## (010) TiMo3 surface (space group Cmmm, #65), 9.0 Å film
HSEsol results
calculated energy gap: 0.00 eV

## Ca4Zn2Al (space group R-3m, #166)
PET-MAD-S 1.6 (machine-learned potential) results
remark: without LO-TO splitting
highest Γ-point phonon frequency: 223 cm-1

## (11-20) HfTaB4 surface (space group P6/mmm, #191), 4.7 Å film
r2SCAN results
density of states within about 0.2 eV of the Fermi energy: 0.395 states/eV per atom

## LiI (space group Fm-3m), (110) surface, 6.3 Å film
MS-PBEl results
IP: 5.59 eV
experimental value: LiI (Fm-3m): ionisation energy 7.3 eV (photoemission threshold)

## Hf5Sb4 (space group I4/m, #87)
HSE06 results
density of states within about 0.4 eV of the Fermi energy: 0.671 states/eV per atom

## (100) CaAu4Cd2 surface (space group I4/mmm, #139), 3.5 Å film
PBEsol results
remark: doubtful
density of states within about 0.2 eV of the Fermi energy: 0.501 states/eV per atom

## beta-MgMoO4, germanium dopant on an oxygen site (Ge_O) (site 2 of 5), 1 in 32
PBEsol+DMFT results
maximum PM-phase persistent d-shell moment: 0.910 μ_B
largest equal-time local magnetic moment of any d shell: 1.728 μ_B

## (100) BaNi3Ga2 surface (space group P-1, #2), 8.2 Å film
HSEsol results
density of states within about 0.2 eV of the Fermi energy: 0.391 states/eV per atom

## Be2Sn2PAs3 (space group C2, #5)
HSE06 results
calculated largest energy gap near the Fermi level: 1.396 eV
calculated energy gap between occupied and unoccupied states: 1.396 eV

## Rb2Al2As2O (space group P-1)
HSE06 results
calculated energy gap: 2.60 eV

## Hf2SnN4 (space group Cmcm, #63)
mTASK results
hole effective mass (harmonic mean over directions): 0.468 m_0

## CsRb3Li4Si2O8 (space group P1)
PBEsol results
volume per atom: 14.4 A^3/atom